[r2SCAN meta-GGA] interstitial Ag atom in organosilicate glass (SiCOH) with one methyl per three Si atoms, defect charge -1, energetically preferred site of each cell, arithmetic mean over cells (remark: this method missed its lab check; the glass is a bond-switching model): distance from Ag to its nearest neighbor = 1.82 Å